At the r2SCAN meta-GGA level, Zr₃In₇ (C2/m) shows an average Bader volume per Zr atom of 18.0 Å^3 and an average Bader volume per In atom of 24.0 Å^3.
According to r2SCAN meta-GGA, Zr5Ga2Se2 (Cmce) has an average imaginary part of the interband relative permittivity (800–2500 nm) of 37.
At the r2SCAN meta-GGA level, Yb₅Pb₃ (P6₃/mcm) shows a logarithmic volume derivative of the magnetic moment of -0.73 and a modulus of hydrostatic compression of 39.1 GPa.
According to r2SCAN meta-GGA, MgRh₃Ga₂ (P4/mmm) has a reflectivity at 450 nm of 49 %, a reflectivity at 550 nm of 50 %, a reflectivity at 633 nm of 51 % and a reflectivity at 650 nm of 51 %.
According to r2SCAN meta-GGA, Heusler YPd2Pb (Fm-3m) has a L* (CIELAB colour) of 77, a CIE 1976 a* coordinate of 9, a color parameter b* of 26 and a metric chroma C*ab of 28.
According to r2SCAN meta-GGA, Cu₂Ni₃Se₈ (C2/m) has an E_f of -0.24 eV per atom.
According to r2SCAN meta-GGA, Y2MnPd3Si4 (P-4m2) has a per-atom electron population of the occupied Y(4d) states of 2.1, a centroid of the occupied Y 4d PDOS (EF = 0) of -2.70 eV, a per-atom electron population of the occupied Mn(3d) states of 5.6, a centroid of the occupied Mn 3d PDOS (EF = 0) of -3.09 eV, a per-atom electron population of the occupied Pd(4d) states of 9.3 and a centroid of the occupied Pd 4d PDOS (EF = 0) of -4.01 eV.
At the r2SCAN meta-GGA level, LaAuInGa₂ (Imm2) shows an interband ε2 at 0.5 eV of 24, an interband ε2 at 0.75 eV of 60, an interband ε2 at 1 eV of 38, an interband ε2 at 1.25 eV of 36, an interband ε2 at 1.5 eV of 32 and an interband ε2 at 2 eV of 26.